Computed values

Calculations on O8Pd3Sb in R-3m with DFT-r2SCAN yield a states at the Fermi level per eV per atom of its element (Pd 4d) of 0.52, a states at the Fermi level per eV per atom of its element (Sb 5s) of 0.00, a states at the Fermi level per eV per atom of its element (Sb 5p) of 0.11 and a states at the Fermi level per eV per atom of its element (O 2p) of 0.19.
Calculations on Ba2Pt(OH)8 in Pbca with r2SCAN shifted to the HSE06 gap yield a refractive index at long wavelengths of 1.79, an electronic permittivity of 3.20, a refractive index at 589 nm of 1.81, a birefringence at long wavelengths of 0.022, a birefringence at 589 nm of 0.022 and a Abbe number of 43.
With DFT-r2SCAN, we obtain for half-Heusler MnPdTe an electrons per atom (filled shells, Te 5p) of 4.6 and a band centre from the Fermi level (filled shells, Te 5p) of -4.54 eV.
With DFT-r2SCAN, we obtain for Al3Hf3Ir2Rh in P-62m a states at the Fermi level per eV per atom of its element (Hf 5d) of 0.45, a states at the Fermi level per eV per atom of its element (Rh 4d) of 0.47, a states at the Fermi level per eV per atom of its element (Ir 5d) of 0.35 and a states at the Fermi level per eV per atom of its element (Al 3p) of 0.37.